According to HSE06, interstitial H in the near-interface region of the HfO2/Ga-terminated GaAs(001) system (5.4 Å into the GaAs from interface 2, the lower cation-terminated (001) face of GaAs against HfO2, bonded to 1 As + 1 Ga at charge +1, bonded to 1 Ga at charge -1) (remark: one site in one model; a metastable level; its depth differs with its charge; this method missed its lab check; includes rebonding) has an ε_vert(0→-1) − E_VBM(GaAs) of 1.88 eV, a relaxation energy after the vertical transition from charge 0 to -1 of 1.42 eV and a total mass-weighted displacement, 0/-1 of 9.8 amu^½ Å.